First-principles data

DFT-r2SCAN gives the recoil ejection of Cu from the surface of clean Cu(111) + 6.1 F/nm² (out-of-plane outward kick to Cu, surface bonds 9 Cu-Cu and 1 Cu-F, 1.44 Å below the highest atom, 0.66 nm² cell, T 0 K) a mean length of its Cu-Cu bonds to the surface (before the kick) of 2.52 Å, a length of its Cu-F bond to the surface (before the kick) of 2.07 Å, a Bader charge of the kicked Cu (before the kick) of 0.20 e, a mean Bader charge of the Cu bonded to it (before the kick) of 0.14 e and a mean Bader charge of the F bonded to it (before the kick) of -0.69 e.